First-principles data

r2SCAN shifted to the HSE06 gap run on YBi2PuO8 (C2/m) finished: computed blueshift of the absorption onset from the bandgap = 0.12 eV, absorption threshold for vertical transitions at α = 10 μm⁻¹ = 2.40 eV, α_dir(589 nm) = 0.00 per μm, ideal solar cell efficiency for a 0.5 μm thick absorber with direct absorption only = 18.6 %
r²SCAN run on Mg3Pd4Ag (No. 166) finished: absorption cross section per unit volume of a small sphere in water from 400 to 700 nm = 28 μm²/μm³, absorption cross section per unit volume of a small sphere in water from 700 to 1350 nm = 4.8 μm²/μm³
r²SCAN run on Sc8Pd2Pt (C2/m) finished: computed bandgap energy = 0.0 eV
r²SCAN run on ZnSiTeO6 (No. 163) finished: atomic volume = 10 Å³ per atom